Simulation summary

When GaSbSe₃ in R3m is calculated with r2SCAN+rVV10, the compression modulus is 34 GPa.
We ran r²SCAN on Pt2MoO4 in R-3m and found that its enthalpy of formation is -1.16 eV atom⁻¹.
We ran r2SCANh on As₁₂P₄Si₉Te₄Zn₁₀ in I4̄ and found that its computed energy gap is 1.96 eV.
When ordered CsTa₀.₄Nb₀.₆O₂F₂ in Cm is calculated with r²SCAN, the volume per atom is 17.7 Å3/atom.